Computed values

Formula & Theory & Remark & Harmonic c$_{V}$ at 100 K [J g⁻¹ K⁻¹] & Harmonic c$_{V}$ at 150 K [J g⁻¹ K⁻¹] & Harmonic c$_{V}$ at 200 K [J g⁻¹ K⁻¹] & Harmonic c$_{V}$ at 250 K [J g⁻¹ K⁻¹] & Harmonic c$_{V}$ at 300 K [J g⁻¹ K⁻¹] & Harmonic c$_{V}$ at 400 K [J g⁻¹ K⁻¹] \\
\hline
glassy Hf–Ti–O (24.7 at.% Hf, 8.7 at.% Ti and 66.7 at.% O) & r2SCAN+rVV10 & a learned potential made the glass & 0.128 & 0.195 & 0.248 & 0.288 & 0.317 & 0.355 \\